Simulation summary

Q: What does LAK on r²SCAN geometries give for an O atom (bonded to 1 In and 2 Ga at 1.87 to 2.13 Å) in InGaZnO4 (amorphous, quench rate = 270 K/ps) (non-defective cell, melt-quench realization 1) (remark: such values missed their lab check; a learned potential made the glass)?
A: The ¹⁷O quadrupolar coupling constant C_Q is 5.54 MHz.